Ru(0001) with 1.0×10¹⁴ cm⁻² Br adsorbed on the terrace, etch step *RuBr + *Br → RuBr2(g) (the Ru is an adatom, and takes Br from the terrace), 1.01 nm² cell by r2SCAN+rVV10 (remark: not checked against measurements; the open-shell product is less sure) → reaction energy (to the separated products) 5.32 eV, desorption energy of the gaseous product 5.34 eV
Mo(110) (clean surface), reaction SiMe3Cl → SiMe3* + Cl* (SiMe3Cl = chlorotrimethylsilane), 1.12 nm² cell by optB88-vdW//r2SCAN+rVV10 (remark: not checked against measurements) → reaction energy (from the separated reactants to the adsorbed products, with the surface annealed) -2.25 eV
dissociation step *CH3C(O)CC(CH3)O → *CH3C(C)O + *CH3CO on the (111) facet of Ir by optB88-vdW//rev-vdW-DF2 (remark: not checked against measurements) → reaction energy (each species adsorbed separately) -0.17 eV